Relaxed structures from a DFT study of the reaction H* + H* → H2(g) (recombinative desorption) at two top atoms that face each other across a trough (In-H and N-H) on otherwise clean InN(10-10)

They can include metastable forms and reference structures, such as a clean host or a free molecule. Learned potentials proposed many of the starting structures, and made any amorphous part.

A slab (H18In48N48), relaxed in r2SCAN+rVV10 with the first 48 atoms held:
114
Lattice="14.1508 0 0 0 11.4112 0 0 0 22.5" pbc="T T F"
H 0 5.147 6
H 3.538 5.147 6
H 7.075 5.147 6
H 10.613 5.147 6
H 0 10.852 6
H 3.538 10.852 6
H 7.075 10.852 6
H 10.613 10.852 6
H 0 2.487 6.701
H 3.538 2.487 6.701
H 7.075 2.487 6.701
H 10.613 2.487 6.701
H 0 8.193 6.701
H 3.538 8.193 6.701
H 7.075 8.193 6.701
H 10.613 8.193 6.701
In 0 0 7.658
In 3.538 0 7.658
In 7.075 0 7.658
In 10.613 0 7.658
N 0 2.165 7.658
N 3.538 2.165 7.658
N 7.075 2.165 7.658
N 10.613 2.165 7.658
In 0 5.706 7.658
In 3.538 5.706 7.658
In 7.075 5.706 7.658
In 10.613 5.706 7.658
N 0 7.87 7.658
N 3.538 7.87 7.658
N 7.075 7.87 7.658
N 10.613 7.87 7.658
In 1.769 2.853 8.68
In 5.307 2.853 8.68
In 8.844 2.853 8.68
In 12.382 2.853 8.68
N 1.769 5.018 8.68
N 5.307 5.018 8.68
N 8.844 5.018 8.68
N 12.382 5.018 8.68
In 1.769 8.558 8.68
In 5.307 8.558 8.68
In 8.844 8.558 8.68
In 12.382 8.558 8.68
N 1.769 10.723 8.68
N 5.307 10.723 8.68
N 8.844 10.723 8.68
N 12.382 10.723 8.68
N 1.79 2.137 10.71
N 5.307 2.132 10.698
N 8.823 2.137 10.71
N 12.382 2.13 10.705
In 1.763 5.649 10.733
In 8.85 5.649 10.733
In 5.307 5.652 10.731
In 12.382 5.651 10.737
N 1.763 7.834 10.7
N 5.307 7.837 10.702
N 8.851 7.834 10.7
N 12.382 7.835 10.703
In 1.773 11.373 10.736
In 5.307 11.376 10.725
In 8.84 11.373 10.736
In 12.382 11.364 10.741
In 0.009 2.838 11.698
In 10.604 2.838 11.698
In 3.569 2.852 11.744
In 7.044 2.852 11.744
N 3.534 5.005 11.742
N 7.08 5.005 11.742
In 3.531 8.541 11.681
In 7.082 8.542 11.681
In 10.616 8.554 11.694
In 14.148 8.554 11.694
N 10.616 4.994 11.763
N 14.148 4.994 11.763
N 0.007 10.708 11.774
N 3.554 10.697 11.779
N 7.059 10.697 11.779
N 10.606 10.708 11.774
In 3.485 0.021 13.835
In 7.128 0.021 13.835
N 0.001 2.113 13.786
N 10.613 2.113 13.786
N 3.584 2.152 13.802
N 7.029 2.151 13.802
N 0 7.817 13.775
N 3.513 7.8 13.764
N 7.101 7.8 13.764
N 10.614 7.817 13.775
In 3.552 5.609 13.86
In 7.061 5.609 13.86
In 0.005 5.658 13.878
In 10.609 5.658 13.878
In 10.616 11.374 13.895
In 14.148 11.374 13.895
In 1.788 2.989 14.543
In 8.825 2.989 14.543
In 12.382 3.005 14.545
In 5.307 8.528 14.522
In 1.76 8.702 14.54
In 8.853 8.702 14.54
In 12.382 8.694 14.546
N 1.769 5.013 14.813
N 5.307 5.01 14.787
N 8.844 5.013 14.813
N 12.382 5.026 14.82
N 5.307 10.628 14.762
N 1.782 10.722 14.838
N 8.831 10.722 14.838
N 12.382 10.713 14.832
In 5.307 2.926 15.001
H 5.306 10.938 15.736
H 5.305 2.027 16.496
